First-principles data

| Compound | System | Theory | Remark | net atomic charge on the attacked Ge (Bader) [e] | QTAIM charge of the leaving S atom [e] |
|---|---|---|---|---|---|
| vitreous GeS₂ | reaction Ge-S + HF → Ge-F + H-S of one molecule with one Ge-S bond, before gas exposure, at one 2.25 Å bond chosen for a low TS, where the attacked Ge is 4-fold coordinated by S and the leaving S is 2-fold coordinated by Ge with a bond angle of 104° | r2SCAN+rVV10 | a learned potential made the glass | 1.39 | -0.67 |